First-principles data

crystal, system, method, remark, "O 1s binding energy shift in the initial-state approximation, relative to the O mean in the pristine film [eV]", "O 1s BE shift (initial state only, same atom, defective minus pristine) [eV]"
amorphous InGaZnO4, "O atom (bonded to 5 Zn; 3.95 Å from the defect) at interstitial H (charge +1; as a hydroxyl; nearest metals Zn at 2.3 Å, Ga at 2.4 Å, Zn at 2.8 Å, In at 3.0 Å and Ga at 3.1 Å)", DFT-r2SCAN, "not checked against measurements; a learned potential made the glass; the structure isn't a minimum in HSE06; includes a lasting rearrangement of the glass; without the cell's charged background, about 0.2 eV higher per unit of positive charge; with the core hole its sign may differ", 0.29, 0.04